First-principles data

We ran r2SCAN meta-GGA on a neutral Cu vacancy defect (site 2 of 7) in Cu14ZnGe (copper zinc germanide) [No. 38] (supercell of 48 atoms) and found that its electronic density of states near the Fermi level (within about 0.4 eV) is 0.301 states/eV per atom.
We ran DFT (PBEsol) on MgRhPdZn intermetallic [No. 216] and found that its E_form is -0.55 eV atom⁻¹.
We ran r2SCAN meta-GGA on a Mg substitutional on Sb (5-fold site) in a sheet of InSb2S4F (1/8 substitution) and found that its substitution energy E_sub is -1.53 eV.
We ran r2SCAN meta-GGA on the (101) face of La4Sc intermetallic [No. 139] (10.7-Å-thick slab) and found that its electronic density of states near the Fermi level (within about 0.2 eV) is 1.612 states/eV per atom.